{"formula": "HI* on Al/Cu-terminated θ-CuAl2(101)", "xc": "r²SCAN+rVV10//rev-vdW-DF2", "remark": "the same calculation in rev-vdW-DF2 missed its lab check on binding energies; some starts fell apart, so it may be short-lived", "harmonic free energy of adsorption at 10 Pa (200 °C) [eV]": 0.74, "harmonic free energy of adsorption at 10 Pa (300 °C) [eV]": 0.95, "harmonic free energy of adsorption at 10 Pa (400 °C) [eV]": 1.15}
{"formula": "bare ZrN(100)", "case": "ordered monolayer of the phosphonic acid C8H19O3P (R-PO(OH)2 → RPO3H* + ½ H2, R = octyl), 4.77 molecules per nm², 1 per cell", "xc": "rev-vdW-DF2", "remark": "this kind of calculation missed its lab check; such tilts were far too large", "tilt of the tails from the surface normal [degrees]": 26}
{"formula": "low-cristobalite SiO2(101) functionalized with 2.4 Me3SiO and 2.4 OH per square nanometre", "case": "one impact of a neutral 25 eV Ar atom, incident along the normal, aimed at a point 0.1 Å from the highest Si atom, on a line that passes 0.87 Å from H 2.2 Å above the top and 1.28 Å from C 1.2 Å above the top, slab at 0 K, at the moment of the greatest force on the projectile", "xc": "r²SCAN molecular dynamics", "remark": "one trajectory, not a mean", "force on the projectile [eV/Å]": 27.9, "distance from the projectile to the nearest Si atom [Å]": 1.64, "depth of the projectile (below the host's highest atom, negative above it) [Å]": -1.43}
{"formula": "an adlayer of CH3 on Al/Cu-terminated η2-CuAl(001) (axes b < c < a)", "case": "1.23 nm² cell", "xc": "rev-vdW-DF2", "work function (8.1 per nm²) [eV]": 5.01, "mean Bader charge per adsorbate (8.1 per nm²) [e]": -0.67, "work function (8.9 per nm²) [eV]": 4.76, "mean Bader charge per adsorbate (8.9 per nm²) [e]": -0.66}
{"formula": "zinc-blende BP", "sg": "F-43m", "case": "Bi atom occupying a B lattice site", "xc": "DD-RSH-CAM", "distance from the Bi atom to its nearest neighbour, P (charge +2) [Å]": 2.37, "displacement of the Bi atom from the lattice site (charge +2) [Å]": 0.09, "distance from the Bi atom to its nearest neighbour, P (charge +1) [Å]": 2.40, "displacement of the Bi atom from the lattice site (charge +1) [Å]": 0.11, "distance from the Bi atom to its nearest neighbour, P (charge 0) [Å]": 2.43, "displacement of the Bi atom from the lattice site (charge 0) [Å]": 0.37}
{"formula": "gas-phase ligand exchange PtH2(MeCp)(CH3) + SiH4 → PtH3(MeCp) + SiH3CH3", "xc": "ωB97M-V//ωB97X-D3(BJ)", "Eckart tunneling factor at the highest transition state (100 °C)": 1.1, "Eckart tunneling factor at the highest transition state (200 °C)": 1, "Eckart tunneling factor at the highest transition state (300 °C)": 1, "Eckart tunneling factor at the highest transition state (400 °C)": 1}
{"formula": "H-precovered GaN(0001)", "case": "neutral Sn atom on Ga's site, H adatoms at 0.75 per surface atom, 1.05 nm² cell", "xc": "HSE06-D3(BJ)//r²SCAN+rVV10", "remark": "r2SCAN+rVV10 missed its lab check; the polar slab has an unscreened field; the reference has a trapped carrier, so it depends on that one's depth", "segregation energy from the fifth atomic layer to the top atomic layer (a covered site) (negative if favourable) [eV]": -1.21, "segregation energy from the fifth atomic layer to the top atomic layer (a threefold site) (negative if favourable) [eV]": -1.78, "segregation energy from the fifth atomic layer to the third atomic layer (negative if favourable) [eV]": -0.46}
{"formula": "C", "sg": "Fd-3m", "case": "cleavage fracture on (311) planes, cut across the 0.80 Å interlayer gap", "xc": "DFT-r2SCAN", "remark": "not checked against measurements", "relaxed work of separation (both faces together, in the 1×1 cell) [J/m²]": 12.81, "rigid work of separation (both faces together, unrelaxed) [J/m²]": 15.69, "peak traction (in rigid separation) [GPa]": 189.1, "opening at the peak traction [Å]": 0.55, "rigid work of separation per broken bond [eV]": 3.43}
{"formula": "phosphorus outdiffusion at the molybdenum (111) surface", "case": "1.9 P·nm⁻², most stable 2.15–4.3 Å subsurface site → most stable surface site", "xc": "RPBE on rescaled rev-vdW-DF2 geometries", "remark": "not checked against measurements; run without spin, though it may be magnetic; metastable, as a structure with a displaced host atom lies over 1 eV lower; the saddle leads to a state with a displaced host atom; not the effective barrier, as the route passes a lower minimum that would trap the atom", "energy of the saddle point relative to the starting site (without zero-point energy) [eV]": 0.15}
{"formula": "α-Al2O3", "case": "Hf–vacancy complex (Hf_Al–V_Al), charge -3, spin 1/2, about C1 symmetry, nucleus: Al with 6 O at 1.83 to 1.99 Å, 2.92 Å from the atom with the most spin", "xc": "r²SCAN on HSE06 geometries", "quadrupole coupling eQVzz/h of ²⁷Al [MHz]": 2.36, "net spin on the atom (in its Voronoi cell) [electrons]": 0.008}
{"formula": "amorphous Ga-Zn oxide (Ga:Zn = 1:2)", "case": "O atom (bonded to 4 Zn; 2.98 Å from the defect) at an O vacancy holding one H (charge -1; as H on metal; the missing O was bonded to 1 Ga and 2 Zn; nearest metals Zn at 1.4 Å, Ga at 1.6 Å, Zn at 2.3 Å, Zn at 3.2 Å and Zn at 3.3 Å)", "xc": "LAK on r²SCAN geometries", "remark": "such values missed their lab check; a learned potential made the glass; metals trap two of the electrons, and in HSE06 such forms are almost never as stable as charge +1", "quadrupole coupling C_Q of ¹⁷O [MHz]": 1.53}
{"formula": "GaAl3P4", "sg": "P-43m", "case": "Mo on Ga's site, an ordered alloy", "xc": "DFT-HSE06", "highest stable charge [e]": 1, "lowest stable charge [e]": -1}
{"formula": "rhombohedral LaAlO3", "sg": "R-3c", "case": "N on O's site, charge +3, C1 symmetry, local vibrational mode: the highest of 3 found about its light atoms", "xc": "DFT-r2SCAN", "share of the mode's kinetic energy (on the defect's N)": 0.42, "share of the mode's kinetic energy (on a nearby O)": 0.16, "share of the mode's kinetic energy (on an Al 1.83 Å from the defect's N)": 0.16, "share of the mode's kinetic energy (on an O 1.46 Å from the defect's N)": 0.12, "share of the mode's kinetic energy (on an O 1.50 Å from the defect's N)": 0.10, "angle of the motion from the c axis (for the defect's N) [degrees]": 58}
{"formula": "Nb in place of one W atom 1.2 Å below the Si-terminated tetragonal WSi2(112) surface", "xc": "RPBE on rescaled rev-vdW-DF2 geometries", "remark": "the same calculation in rev-vdW-DF2 missed its lab check on pure metals", "substitution energy (Nb taken from solid Nb, W returned to solid W) [eV]": -0.54, "segregation energy (from the like site 5.1 Å deep, negative if this site is favored) [eV]": -0.22}
{"formula": "HF2⁻ attack on a Si(OSiH3)F2-OSiH3 cluster representing SiO2 with Si–O bond rupture in aqueous medium", "case": "associative attack at 1 molar etchant, with 6 more water molecules included explicitly", "xc": "ωB97M-V/SMD//B3LYP-D4", "remark": "this method missed its lab check", "Gibbs energy of the reactant complex relative to the separated reactants (25 °C) [kJ/mol]": 29.5, "Gibbs energy of the first transition state relative to the separated reactants (Si-F forms, 25 °C) [kJ/mol]": 30.0, "Gibbs energy of the first intermediate relative to the separated reactants (adduct, 25 °C) [kJ/mol]": 2.6, "Gibbs energy of the second transition state relative to the separated reactants (Si-F forms and H transfer, 25 °C) [kJ/mol]": 30.8, "Gibbs energy of the second intermediate relative to the separated reactants (adduct, 25 °C) [kJ/mol]": 1.6, "Gibbs energy of the third intermediate relative to the separated reactants (adduct, 25 °C) [kJ/mol]": -7.0}
{"formula": "lone Sb ad-atom directly on GaAs(110), with no layer in between", "case": "prior to any reaction with the substrate", "xc": "HSE06+D3(BJ)//r²SCAN+rVV10", "remark": "the same calculation in r2SCAN+rVV10 missed its lab check", "binding energy against the free atom (positive if bound) [eV]": 2.08}
{"formula": "clean W(110)", "case": "N atom (bonded to 2 C and Ta; one of 2 alike) of intact adsorbed Ta(NMe2)5, surface concentration Γ = 0.88 nm⁻²", "xc": "r²SCAN ΔSCF on r²SCAN+rVV10 geometries", "remark": "not checked against measurements; partly dissociated, with a bond stretched by over 18%; at best metastable, as a reacted form is lower", "initial-state part of the N 1s shift (relative to N bonded to 2 C and Ta in gaseous Ta(NMe2)5, a mean over 5 such atoms, after adding the adsorbate-free surface's work function) [eV]": 1.82}
{"formula": "hydrogenated amorphous silicon-carbon alloy (a-SiC:H) with 42 at.% H (model composition Si40C44H60)", "case": "reaction Si-CH3 + CH3OH → Si-OCH3 + CH4 of one molecule with one Si-CH3 bond, one 1.87 Å bond selected for a low-lying TS, attacked Si [1 H, 3 C], leaving C [3 H, 1 Si], angles 107°, 112°, 114° to the bond", "xc": "r²SCAN on r²SCAN+rVV10 geometries", "remark": "the same calculation in r2SCAN+rVV10 missed its lab check on reaction energies; the glass is a bond-switching model", "reaction energy (from the free gas and the empty glass, with the by-product removed to the gas, negative if favourable) [eV]": -1.13}
{"formula": "clean C54-TiSi2(001) slab", "case": "surface Ti atom (bonded to 8 Si, and to P of the adsorbate; level with the adsorbate-free surface's top heavy atom) beside reacted PCl3 (split into P (on Si and Ti) and 3 × Cl (on Ti)), surface concentration Γ = 0.64 nm⁻²", "xc": "PBEsol ΔSCF on r²SCAN+rVV10 geometries", "remark": "its lab check passed, but had no case like this; the thin slab distorts; the surface is metastable, as it has a lower form; other products may be lower", "core-level Ti 2p3/2 binding-energy shift (relative to the substrate's own line) [eV]": 0.44}
{"formula": "solid Fe(C14H14O) (C14H14O has SMILES CC(CC([O-])=C1C=CC=C1)c1cc[cH-]c1)", "case": "molecular crystal, space group P212121, 4 formula units per primitive cell", "xc": "rev-vdW-DF2", "mean Fe-C bond length [Å]": 2.037, "shortest intermolecular O-H contact [Å]": 2.36, "shortest intermolecular C-H contact [Å]": 2.71, "shortest intermolecular C-C contact [Å]": 3.41, "shortest intermolecular Fe-C contact [Å]": 4.10}
{"formula": "RuSi", "sg": "Pm-3m", "case": "compression ∥ [100], all other σij = 0", "xc": "DFT-r2SCAN", "Young's modulus (at small strain) [GPa]": 481}
{"formula": "amorphous In-Ga oxide (In:Ga = 1:5)", "case": "Ga atom (neighbours O at 1.84, 1.89, 1.91 and 2.02 Å; nearest metal Ga at 3.15 Å; 5.85 Å from the defect) at an O vacancy holding one H (charge 0; as H on metal; the missing O was bonded to 1 In and 2 Ga; nearest metals Ga at 1.9 Å, In at 2.2 Å, Ga at 2.3 Å, Ga at 3.1 Å and Ga at 3.5 Å)", "xc": "DFT-r2SCAN", "remark": "not checked against measurements; a learned potential made the glass; this method's Ga and In couplings were 30 to 70% too small in two measured radicals; the isotropic part lacks core polarization; this form is never the stable one in HSE06", "isotropic ⁶⁹Ga hyperfine coupling [MHz]": 108, "principal ⁶⁹Ga hyperfine value (smallest in size) [MHz]": 104, "principal ⁶⁹Ga hyperfine value (middle in size) [MHz]": 104, "principal ⁶⁹Ga hyperfine value (largest in size) [MHz]": 116}
{"formula": "In-Ga-Zn oxide (amorphous, 3:2:1 metal atomic ratio)", "case": "O atom (bonded to 2 In, 1 Ga and 1 Zn at 1.83 to 2.29 Å), defect-free, melt-quenched sample 5", "xc": "HSE06 on r²SCAN geometries", "remark": "such values missed their lab check; a learned potential made the glass", "quadrupole coupling C_Q of ¹⁷O [MHz]": -4.00}
{"formula": "hexagonal La2O3", "sg": "P-3m1", "case": "Sr on La's site next to Y on La's site, charge 0, spin 1/2, about C1 symmetry, nucleus: La with 7 O at 2.37 to 2.76 Å, 4.42 Å from the atom with the most spin", "xc": "DFT-HSE06", "remark": "a lower, rearranged state exists; the isotropic part lacks core polarization", "principal ¹³⁹La hyperfine value (smallest in size) [MHz]": 1.38, "principal ¹³⁹La hyperfine value (middle in size) [MHz]": 1.68, "principal ¹³⁹La hyperfine value (largest in size) [MHz]": 20.0}
{"formula": "Ge(100)-2×1 with the dangling bond of every dimer atom saturated by one H", "case": "etch step (*Ge)2(*GeH)GeCl + HF(g) → (*Ge)2GeClF + *GeH2 (HF breaking the Ge-Ge dimer bond), 1.28 nm² supercell", "xc": "r²SCAN+rVV10", "remark": "this method missed its lab check on barriers", "activation barrier (from the adsorbed state) [eV]": 1.50, "transition-state energy (relative to the separated reactants) [eV]": 1.11, "reverse barrier [eV]": 1.56}
{"formula": "clean Al(111)", "case": "Cl atom (bonded to Si, and to Al of the surface; one of 2 alike) of intact adsorbed SiHCl3, surface concentration Γ = 0.91 nm⁻²", "xc": "PBEsol ΔSCF on r²SCAN+rVV10 geometries", "remark": "its lab check passed, but had no case like this; partly dissociated, with a bond stretched by over 18%; at best metastable, as a reacted form is lower", "core-level Cl 2p3/2 binding energy (from the Fermi level, calibrated to one measured line) [eV]": 198.79}
{"formula": "an O vacancy near the interface of SiO2 on Si(110)", "case": "2.4 Å into the amorphous SiO2 from interface 1, at a site bonded to 2 Si", "xc": "DFT-HSE06", "remark": "one site in one model", "net spin moment (charge state +2) [μB]": 0.00, "shortest distance across the vacancy, Si-Si (charge state +2) [Å]": 5.05}
{"formula": "the reaction Ti(CH3)2(Cp)* → Ti(CH3)2* + (Cp)* on Si/Ti-terminated Ti5Si3(0001)", "xc": "rev-vdW-DF2", "remark": "this method missed its lab check; the program warned about an electronic state; the saddle has no imaginary mode on a rigid slab; the barrier may be far too high, as the path may not begin at the reactant's lowest pose; an earlier saddle may be higher", "activation barrier from the adsorbed reactant [eV]": 0.53}
{"formula": "CH3CO on the Al-terminated (100) surface of NiAl", "xc": "optB88-vdW//rev-vdW-DF2", "remark": "the same calculation in rev-vdW-DF2 missed its lab check", "formation energy (against CH4(g), H2O(g) and H2(g)) [eV]": 0.11}
{"formula": "amorphous HfO2 between TaN(001) electrodes with 4.8 more O per nm²", "case": "O atom (bonded to 1 Ta at 2.10 Å and 3 Hf at 2.12 to 2.34 Å; 2.6 Å from the defect's centre; 2.0 Å into the amorphous HfO2 from the electrode's outer plane) at an O vacancy (2.0 Å into the amorphous HfO2 from the electrode's outer plane) in a stack", "xc": "PBEsol ΔSCF on r²SCAN geometries", "remark": "atoms' shifts narrowly missed their lab check; one small model of the interface; the stack has a lower, rebuilt form; includes a wider rearrangement of the stack; atoms move off their sites; the shift's zero is unsure by a few tenths of an eV", "core-level O 1s binding-energy shift (relative to the mean line 3 to 5.5 Å from the metal in the amorphous HfO2 without the defect) [eV]": 0.08, "initial-state part of the O 1s shift (relative to the mean line 3 to 5.5 Å from the metal in the amorphous HfO2 without the defect) [eV]": 0.35, "final-state (screening) part of the O 1s shift (relative to the mean line 3 to 5.5 Å from the metal in the amorphous HfO2 without the defect) [eV]": -0.27}
{"formula": "amorphous In-Ga-Zn oxide (In:Ga:Zn = 2:3:1)", "case": "O atom (bonded to 1 In and 2 Ga at 1.84 to 2.08 Å), defect-free, quenched sample 5", "xc": "DFT-r2SCAN", "remark": "such values missed their lab check; a learned potential made the glass", "quadrupole coupling C_Q of ¹⁷O [MHz]": 3.05, "field-gradient asymmetry η": 0.80}
{"formula": "initially bare MgO(100), then modified (O replaced by 2 F: 11.4 per nm²)", "case": "recoil ejection of O from the surface, kick along the outward normal to the O atom, which has 4 O-Mg bonds to the surface and lies 2.09 Å below the highest atom, 1.41 nm² cell at 0 K", "xc": "DFT-r2SCAN", "mean length of its O-Mg bonds to the surface (before the kick) [Å]": 1.98, "Bader charge of the kicked O (before the kick) [e]": -1.61, "mean Bader charge of the Mg bonded to it (before the kick) [e]": 1.69}